Q: What does DFT-r2SCAN give for Nb₃MoO₆ [R3, no. 146] (+1% isotropic strain within the (0001) plane)?
A: The out-of-plane strain normal to (0001) is -0.932 %.

Q: What does DFT-PBEsol give for MgTi4O8 [R-3m] (+0.5% biaxial strain in the (0001) plane)?
A: The out-of-plane strain normal to (0001) is -0.360 %.

Q: What does DFT-r2SCAN give for Ti₃HfCN₃ [R3m, no. 160] (+4.5% isotropic strain within the (0001) plane)?
A: The out-of-plane strain normal to (0001) is -2.681 %.

Q: What does DFT-PBEsol give for ordered CdS₀.₅Se₀.₅ [R3m, no. 160] (+1.5% isotropic strain within the (0001) plane)?
A: The out-of-plane strain normal to (0001) is -1.337 %.

Q: What does DFT-PBE give for Ga2AlN3 [R3] (-1.2% biaxial strain in the (0001) plane)?
A: The out-of-plane strain normal to (0001) is 0.560 %.

Task: estimate the PBE+D3(BJ) result for ordered AlSe₀.₅S₀.₅ [P6̄m2, no. 187] (-2.4% isotropic strain within the (0001) plane).
Answer: out-of-plane strain normal to (0001) 1.187 %

Q: What does PBE+D3(BJ) give for Al4B4N4As3P [P-6m2] (+3% biaxial strain in the (0001) plane)?
A: The out-of-plane strain normal to (0001) is -0.531 %.

Task: estimate the DFT-PBEsol result for AlBN₂ [P3m1, no. 156] (+3% isotropic strain within the (0001) plane).
Answer: out-of-plane strain normal to (0001) -1.118 %